Ba3Zn3Al [No. 63]
functional: r2SCAN meta-GGA
unscreened plasma energy of the conduction electrons: 1.93 eV
minimum principal-axis bare plasma energy ħω_p,min: 1.23 eV
energy of the lowest-lying plasmon: 9.43 eV
plasmonic figure of merit −ε′/ε″ at 633 nm: 0.51
solar absorptance αs (opaque): 40 %
daylight transmission at 10 nm thickness: 35 %

Cu6OF11 [No. 1]
functional: r2SCAN meta-GGA
electron density-of-states effective mass: 8.8 mₑ
effective density of states in the conduction band at 300 K: 6.5e+20 cm^-3
ΔE to next CB (same spin): 0.16 eV
effective mass of holes: 18 mₑ
hole DOS effective mass: 13 mₑ
effective density of states for holes at T = 300 K: 1.2e+21 cm^-3

Li2B2S5 [Cmcm]
functional: r2SCAN meta-GGA
B NQCC (absolute value): 2.30 MHz
highest B NQR frequency: 1.16 MHz

Rb2SrCaCl6 [No. 14]
functional: r2SCAN+rVV10
energy separation between the two highest valence bands: 0.00 eV

Ca3CoMnO6 [No. 15]
functional: r2SCAN+U
Co atomic magnetic moment μ(Co): 2.55 μB
Mn atomic magnetic moment μ(Mn): -2.58 μB

Ca2AgIn5 [No. 139]
functional: r2SCAN meta-GGA
CIE L*: 93
a*: -1
b*: 1
CIELAB chroma C*: 1

Ba2CaPd3O6 [No. 69]
functional: r2SCAN meta-GGA
C11: 143 GPa
C12: 47.8 GPa
C13: 82.3 GPa
C22: 144 GPa
C23: 45.1 GPa
C33: 144 GPa

C13H14MnNO3 [C2]
functional: r2SCAN+rVV10 shifted to the HSE06 gap
refractive index n (λ → ∞): 1.77
optical permittivity ε_opt: 3.12
real refractive index (589 nm): 1.80
double refraction at long wavelengths: 0.085
birefringence at a wavelength of 589 nm: 0.090
Abbe value: 34

VNi4Cu3 [I4/mmm]
functional: r2SCAN meta-GGA
V 3d PDOS per atom integrated over occupied states: 3.9
V 3d-band center vs. EF (occupied states): -2.69 eV
Ni 3d PDOS per atom integrated over occupied states: 8.9
Ni 3d-band center vs. EF (occupied states): -1.96 eV
Cu 3d PDOS per atom integrated over occupied states: 9.7
Cu 3d-band center vs. EF (occupied states): -3.07 eV

MnNiCuIn [F-43m]
functional: r2SCAN meta-GGA
Bader volume averaged over Mn sites: 12.2 Å³
Bader volume averaged over Ni sites: 14.3 Å³
Bader volume averaged over Cu sites: 13.6 Å³
Bader volume averaged over In sites: 16.5 Å³

Nb2NiSi2 [No. 71]
functional: r2SCAN meta-GGA
absorption cross section per unit volume of a small sphere in water from 400 to 700 nm: 13 μm²/μm³
absorption cross section per unit volume of a small sphere in water from 700 to 1350 nm: 4.7 μm²/μm³

In3Cr2Cl7 [No. 12]
functional: r2SCAN+U+rVV10
In 5s PDOS per atom integrated over occupied states: 1.9
In 5s-band center vs. EF (occupied states): -3.76 eV
In 5p PDOS per atom integrated over occupied states: 0.7
Cr 3d PDOS per atom integrated over occupied states: 4.6
Cr 3d-band center vs. EF (occupied states): -2.73 eV
Cl 3p PDOS per atom integrated over occupied states: 5.5